{"formula": "monoclinic Ni3IrTa2Te4", "sg": "P21/m", "xc": "r²SCAN+rVV10", "crystal density [g/cm³]": 10.11, "ΔE vs. competing phases [meV per atom]": 47, "cohesive energy per atom [eV atom⁻¹]": 5.30, "Fermi-level density of states [per eV per atom]": 0.44}
{"formula": "Na2FeO4", "sg": "Fd-3m", "xc": "PBE", "crystal density [g/cm³]": 3.06, "ΔE vs. competing phases [meV per atom]": 62, "cohesive energy per atom [eV atom⁻¹]": 4.13}
{"formula": "trigonal Lu2O2Te", "sg": "P-3m1", "xc": "r2SCAN", "crystal density [g/cm³]": 9.49, "ΔE vs. competing phases [meV per atom]": 77, "cohesive energy per atom [eV atom⁻¹]": 6.40}
{"formula": "LiMnTe2", "sg": "P3m1", "xc": "r²SCAN+rVV10", "crystal density [g/cm³]": 4.43, "ΔE vs. competing phases [meV per atom]": 197, "cohesive energy per atom [eV atom⁻¹]": 3.06, "Fermi-level density of states [per eV per atom]": 0.42}
{"formula": "trigonal PdPtRh2Te4", "sg": "P-3m1", "xc": "r²SCAN+rVV10", "crystal density [g/cm³]": 10.20, "cohesive energy per atom [eV atom⁻¹]": 4.35, "Fermi-level density of states [per eV per atom]": 0.599}
{"formula": "alpha-Sr3(PO4)2", "xc": "r²SCAN+rVV10", "crystal density [g/cm³]": 4.59, "ΔE vs. competing phases [meV per atom]": -63, "cohesive energy per atom [eV atom⁻¹]": 5.97, "measured": "density = 4.53 g/cm³ (trigonal)"}
{"formula": "EuTaW4B4", "sg": "P4/m", "xc": "r2SCAN", "crystal density [g/cm³]": 14.83, "ΔE vs. competing phases [meV per atom]": 438, "cohesive energy per atom [eV atom⁻¹]": 6.65, "Fermi-level density of states [per eV per atom]": 0.32}
{"formula": "monoclinic ordered PBr0.5Cl3.5", "sg": "P21", "xc": "r²SCAN+D4", "crystal density [g/cm³]": 2.21, "ΔE vs. competing phases [meV per atom]": 26}
{"formula": "Cs2Cr2Cl5F", "sg": "Cc", "xc": "r²SCAN+U", "crystal density [g/cm³]": 3.46, "ΔE vs. competing phases [meV per atom]": 20}
{"formula": "TaB4", "sg": "C2/m", "case": "no spin", "xc": "r2SCAN", "crystal density [g/cm³]": 9.05, "cohesive energy per atom [eV atom⁻¹]": 6.88, "Fermi-level density of states [per eV per atom]": 0.21}
{"formula": "Co2ZrSe2I4", "sg": "P-3m1", "xc": "r²SCAN+rVV10", "crystal density [g/cm³]": 5.62, "ΔE vs. competing phases [meV per atom]": 53, "cohesive energy per atom [eV atom⁻¹]": 3.69}
{"formula": "tetragonal Ca2Fe2O5", "sg": "P4/mmm", "xc": "r²SCAN+U", "crystal density [g/cm³]": 4.16, "ΔE vs. competing phases [meV per atom]": 90, "measured": "Ca2Fe2O5 (Pnma): density = 4 g/cm³"}
{"formula": "orthorhombic KMnCl3", "sg": "Pnma", "xc": "r²SCAN+U+rVV10", "crystal density [g/cm³]": 2.74, "ΔE vs. competing phases [meV per atom]": 7, "measured": "KMnCl3 (tetragonal perovskite): density = 2.67 g/cm³ (flotation in toluene)"}
{"formula": "tetragonal Cu4SnS5", "sg": "I-4m2", "xc": "r2SCAN", "crystal density [g/cm³]": 4.64, "cohesive energy per atom [eV atom⁻¹]": 3.64, "Fermi-level density of states [per eV per atom]": 0.511}
{"formula": "monoclinic CsTl4F5", "sg": "C2/m", "xc": "r2SCAN", "crystal density [g/cm³]": 6.80, "ΔE vs. competing phases [meV per atom]": 56, "cohesive energy per atom [eV atom⁻¹]": 3.36}
{"formula": "orthorhombic YTi6Cl16", "sg": "Pnnm", "xc": "r²SCAN+rVV10", "crystal density [g/cm³]": 3.14, "ΔE vs. competing phases [meV per atom]": 29, "cohesive energy per atom [eV atom⁻¹]": 4.40, "Fermi-level density of states [per eV per atom]": 0.30}
{"formula": "triclinic AgPdF6", "sg": "P-1", "xc": "r2SCAN", "crystal density [g/cm³]": 5.13, "ΔE vs. competing phases [meV per atom]": -55, "cohesive energy per atom [eV atom⁻¹]": 2.95}
{"formula": "B1 MnO", "xc": "r²SCAN+U+rVV10", "crystal density [g/cm³]": 5.43, "ΔE vs. competing phases [meV per atom]": -107, "measured": "density = 5.43 g/cm³ (293 K)"}
{"formula": "BeB7", "sg": "Cm", "xc": "r²SCAN+rVV10", "crystal density [g/cm³]": 2.40, "ΔE vs. competing phases [meV per atom]": -51, "cohesive energy per atom [eV atom⁻¹]": 6.09}
{"formula": "orthorhombic TmMnGe", "sg": "Pnma", "xc": "r2SCAN", "crystal density [g/cm³]": 8.58, "ΔE vs. competing phases [meV per atom]": -17, "Fermi-level density of states [per eV per atom]": 0.56}
{"formula": "CsTaS3", "sg": "Cmc21", "xc": "r²SCAN+rVV10", "crystal density [g/cm³]": 4.89, "ΔE vs. competing phases [meV per atom]": -47, "cohesive energy per atom [eV atom⁻¹]": 5.04}
{"formula": "orthorhombic KFePdF6", "sg": "Pmma", "xc": "r²SCAN+U", "crystal density [g/cm³]": 3.86, "ΔE vs. competing phases [meV per atom]": 32}
{"formula": "hexagonal KCuTe", "sg": "P63/mmc", "xc": "r²SCAN+rVV10", "crystal density [g/cm³]": 4.56, "ΔE vs. competing phases [meV per atom]": -4, "cohesive energy per atom [eV atom⁻¹]": 3.21}
{"formula": "orthorhombic Li5CuO3", "sg": "Cmme", "xc": "r2SCAN", "crystal density [g/cm³]": 3.09, "ΔE vs. competing phases [meV per atom]": 41, "cohesive energy per atom [eV atom⁻¹]": 3.97}